[ωB97M-V//ωB97X-D3(BJ)] gas-phase protolysis Ir(EtCp)(chd) + CH3OH → Ir(CH3O)(chd) + EtCpH, EtCpH: 1-ethylcyclopentadiene, chd: 1,3-cyclohexadiene (remark: this method missed its lab check on transition metals' reaction enthalpies): enthalpy of reaction at 298 K = 182.6 kJ mol⁻¹, ΔG of reaction at 100 °C and 1 bar = 170.2 kJ mol⁻¹, ΔG of reaction at 200 °C and 1 bar = 167.3 kJ mol⁻¹, ΔG of reaction at 300 °C and 1 bar = 164.6 kJ mol⁻¹, ΔG of reaction at 400 °C and 1 bar = 162.0 kJ mol⁻¹
[PW6B95-D3(BJ)//ωB97X-D3(BJ)] gas-phase ligand exchange ScCp2Cl + AlH3 → ScHCp2 + AlH2Cl (remark: not checked against measurements): enthalpy of reaction at 298 K = 55.7 kJ mol⁻¹
[CCSD(T)//PBE0-D3(BJ)] the gas-phase reaction RhCp(cod) + NH3 → Rh(NH2)(cod) + CpH, cod: 1,5-cyclooctadiene (remark: not checked against measurements): reaction enthalpy at 298 K = 219.8 kJ mol⁻¹
[r2SCAN-D4//PBE0-D3(BJ)] gas-phase reaction SiMe3(OEt) + H2O → SiMe2(OH)(OEt) + CH4: reaction enthalpy at 298 K = -116.6 kJ mol⁻¹
[PBE0-D3(BJ)] the gas-phase reaction WO2HF → WO2 + HF (remark: not checked against measurements): reaction enthalpy at 298 K = 373.9 kJ mol⁻¹, entropy of reaction at 298 K and 1 bar = 138 J/(mol K)
[ωB97M-V//PBE0-D3(BJ)] gas-phase reaction SiMe2(NMe2)2 + HF → SiMeF(NMe2)2 + CH4: reaction enthalpy at 298 K = -165.2 kJ mol⁻¹, reaction free energy at 298 K and 1 bar = -166 kJ mol⁻¹, reaction free energy at 500 K and 1 bar = -166 kJ mol⁻¹, reaction free energy at 700 K and 1 bar = -165 kJ mol⁻¹
[r2SCAN-D4//PBE0-D3(BJ)] the gas-phase reaction InF3 + H2S → InF2(SH) + HF (remark: not checked against measurements): reaction enthalpy at 298 K = -45.4 kJ mol⁻¹
[optB88-vdW//PBE0-D3(BJ)] gas-phase reaction Al(acac)(CH3)2 → Al(CH3C(O)CHC(CH2)O)(CH3) + CH4, acac: acetylacetonate (remark: the same calculation in ωB97M-V missed its lab check): reaction enthalpy at 298 K = 91.8 kJ mol⁻¹
[CCSD(T)//PBE0-D3(BJ)] gas-phase reaction InH2(NMe2) → InH + HNMe2 (remark: not checked against measurements): reaction enthalpy at 298 K = 16.6 kJ mol⁻¹
[PW6B95-D3(BJ)//ωB97X-D3(BJ)] gas-phase ligand exchange Mo(CH2CHCH2)Cp(CO)2 + SiH2Cl2 → MoCpCl(CO)2 + SiH2ClCH2CHCH2 (remark: not checked against measurements): enthalpy of reaction at 298 K = 106.3 kJ mol⁻¹
[PBE0-D3(BJ)] gas-phase reaction Co(CO)4 → Co(CO)3 + CO (remark: the same calculation in ωB97M-V missed its lab check): reaction enthalpy at 298 K = 124.0 kJ mol⁻¹, entropy of reaction at 298 K and 1 bar = 149 J/(mol K)
[CCSD(T)//PBE0-D3(BJ)] gas-phase reaction SiCl3OCH(CH2N(CH3)2)(CH3) → CH3N(CH3)CH2C(CH3)O + SiHCl3 (remark: not checked against measurements): reaction enthalpy at 298 K = 179.2 kJ mol⁻¹
[PBE0-D3(BJ)//ωB97X-D3(BJ)] gas-phase protolysis RhCp(CO)2 + CH3OH → Rh(CH3O)(CO)2 + CpH (remark: the same calculation in ωB97M-V missed its lab check on transition metals' reaction enthalpies): enthalpy of reaction at 298 K = 175.7 kJ mol⁻¹
[PBE0-D3(BJ)//ωB97X-D3(BJ)] gas-phase ligand exchange Cu(iPr-amd) + SiH3N(CH3)2 → Cu(N(CH3)2) + SiH3N(C(CH3)(NCH(CH3)2))(CH(CH3)2), iPr-amd: N,N'-diisopropylacetamidinate (remark: not checked against measurements): enthalpy of reaction at 298 K = 78.9 kJ mol⁻¹
[r2SCAN-D4//PBE0-D3(BJ)] gas-phase reaction Ge(OEt)4 + HF → GeF(OEt)3 + EtOH (remark: not checked against measurements): reaction enthalpy at 298 K = -24.9 kJ mol⁻¹
[r2SCAN-D4//ωB97X-D3(BJ)] bimolecular gas-phase insertion step SiCl2 + MoOF4 → MoO(SiCl2F)F3 (remark: the same calculation in ωB97M-V missed its lab check on transition metals' reaction enthalpies): enthalpy of reaction at 298 K = -177.7 kJ mol⁻¹
[CCSD(T)//ωB97X-D3(BJ)] gas-phase reaction MoO2F2 + N2H4 → MoO2(NH2NH)F + HF (remark: the same calculation in ωB97M-V missed its lab check on transition metals' reaction enthalpies): enthalpy of reaction at 298 K = 8.0 kJ mol⁻¹
[PW6B95-D3(BJ)//ωB97X-D3(BJ)] gas-phase reaction Hf(MeCp)2(CH3)2 + B(OH)(OSiH3)2 → Hf(OB(OSiH3)2)(MeCp)2(CH3) + CH4, second reactant: a molecular model of boron's hydroxyl; surface modeled: silica (remark: not checked against measurements): enthalpy of reaction at 298 K = -199.9 kJ mol⁻¹
[r2SCAN-D4//ωB97X-D3(BJ)] silyl-transfer reaction TiF4 + SiH2Cl2 → Ti(SiHCl2)F3 + HF in the gas phase (remark: not checked against measurements): enthalpy of reaction at 298 K = 207.1 kJ mol⁻¹
[CCSD(T)//ωB97X-D3(BJ)] gas-phase reaction Ni(CH2CHCH2)2 + HCOOH → Ni(CH2CHCH2)(HCOO) + CH3CHCH2 (remark: the same calculation in ωB97M-V missed its lab check on transition metals' reaction enthalpies; a large T1 diagnostic): enthalpy of reaction at 298 K = -39.7 kJ mol⁻¹
[CCSD(T)//PBE0-D3(BJ)] gas-phase reaction Al(iPr)3 + HF → Al(iPr)2F + C3H8: reaction enthalpy at 298 K = -212.1 kJ mol⁻¹
[r2SCAN-D4//ωB97X-D3(BJ)] abstraction reaction GeCl4 + CH3 → GeCl3 + CH3Cl in the gas phase: enthalpy of reaction at 298 K = 36.4 kJ mol⁻¹
[CCSD(T)//PBE0-D3(BJ)] gas-phase reaction CH3CH2CHCH2 → CH2CHCH2 + CH3 (remark: the program warned about an electronic state): reaction enthalpy at 298 K = 312.8 kJ mol⁻¹
[CCSD(T)//ωB97X-D3(BJ)] bimolecular oxidative-addition reaction between IrCl(CO)2(g) and Si2H6(g) producing Ir(SiH3)2Cl(CO)2(g) (remark: the same calculation in ωB97M-V missed its lab check on transition metals' reaction enthalpies): enthalpy of reaction at 298 K = -154.9 kJ mol⁻¹